DFT results

HISS run on V_O + H near the interface of a-HfO2 on a-SiO2, 2.0 Å into the amorphous HfO2 from interface 1 (remark: one site in one model; a metastable level in HSE06; the glass itself may hold the carrier; the same calculation in HSE06 missed its lab check) finished: transition level above valence band of amorphous HfO2 (+1/0) = 5.86 eV
TASK run on V_O near the a-HfO2/a-Al2O3 interface, 0.9 Å into the amorphous Al2O3 from interface 1, at a site bonded to 2 Al + 1 Hf (remark: one site in one model; a metastable level in HSE06; the same calculation in HSE06 missed its lab check) finished: transition level above valence band of amorphous HfO2 (+1/0) = 2.98 eV